1. Ti4WC4 (I4/m): r2SCAN meta-GGA formation energy -0.8 eV per atom